Computed values

monoclinic hafnia (No. 14), Mg replacing Hf paired with W replacing Hf, charge +1, spin 1/2, about C1 symmetry, nucleus: O with 3 Hf at 2.04 to 2.18 Å, 2.75 Å from the atom with the most spin | DD-PBE0 on HSE06 geometries (remark: this charge is never the stable one) | isotropic ¹⁷O hyperfine coupling a -8.26 MHz | axial ¹⁷O hyperfine coupling b (A∥ = a + 2b) -7.31 MHz | quadrupole coupling eQVzz/h of ¹⁷O 1.23 MHz | net spin on the atom (in its Voronoi cell) 0.041 electrons
θ-Al2O3 (C2/m), Hf on Al's site next to Mg on Al's site, charge +1, spin 1/2, on the Al site with 6 O at a mean 1.93 Å and the Al site with 6 O at a mean 1.93 Å, about C1 symmetry, nucleus: O with 2 Al at 1.83 to 1.96 Å and 1 Mg at 2.08 Å, with the most spin | DD-PBE0 on HSE06 geometries (remark: HSE06, which gave the structure, may spread the hole too far) | isotropic ¹⁷O hyperfine coupling a -58.0 MHz | axial ¹⁷O hyperfine coupling b (A∥ = a + 2b) -128 MHz | quadrupole coupling eQVzz/h of ¹⁷O -14.9 MHz | net spin on the atom (in its Voronoi cell) 0.855 electrons
monoclinic ZrO2 (P21/c), Ta on Zr's site, charge 0, spin 1/2, about C1 symmetry, nucleus: O with 1 Ta at 2.15 Å and 3 Zr at 2.18 to 2.29 Å, 2.15 Å from the atom with the most spin | PBEsol on HSE06 geometries | isotropic ¹⁷O hyperfine coupling a 1.89 MHz | axial ¹⁷O hyperfine coupling b (A∥ = a + 2b) -3.50 MHz | quadrupole coupling eQVzz/h of ¹⁷O -1.14 MHz | net spin on the atom (in its Voronoi cell) 0.038 electrons
ordered Hf0.5Zr0.5O2 (No. 7), Mg replacing Hf paired with Si replacing Hf, polar orthorhombic phase, Hf and Zr in alternate (001) planes, charge -1, spin 1/2, about C1 symmetry, nucleus: O with 1 Si at 1.60 Å and 1 Zr at 2.20 Å, 2.72 Å from the atom with the most spin | r2SCAN on HSE06 geometries (remark: this charge is never the stable one; in a test radical the isotropic part was over 25% off the all-electron value) | isotropic ¹⁷O hyperfine coupling a -11.9 MHz | axial ¹⁷O hyperfine coupling b (A∥ = a + 2b) -8.87 MHz